Computed values

1. SrPdF6 in R-3, holes: HSE06 with spin–orbit coupling (remark: The holes are so heavy that they may hop rather than move in bands, which the calculation assumes) Seebeck coefficient at 900 K (doping 1e+18 per cm³) 880 μV/K, Seebeck coefficient at 900 K (doping 1e+19 per cm³) 682 μV/K, Seebeck coefficient at 900 K (doping 1e+20 per cm³) 483 μV/K, Seebeck coefficient at 900 K (doping 1e+21 per cm³) 284 μV/K
2. CdV2O6 in C2/m: r²SCAN strongest infrared line 510 cm-1, strongest infrared line's intensity 3099 km/mol, total infrared intensity 9442 km/mol, highest polar longitudinal frequency 1038 cm-1